DFT results

InGaZnO₄ quenched into the amorphous state at 270 K ps⁻¹, Ga atom (bonded to 5 O; 2.69 Å from the defect) at an O vacancy (charge +2; the missing O was bonded to 1 Ga and 2 Zn; nearest metals Zn at 2.2 Å, Zn at 2.4 Å, Ga at 2.5 Å, Ga at 2.7 Å and Ga at 2.7 Å) by r2SCAN (remark: such values missed their lab check; a learned potential made the glass; includes a lasting rearrangement of the glass) -> C_Q (e²qQ/h) of ⁷¹Ga 16.4 MHz, quadrupole asymmetry parameter η 0.71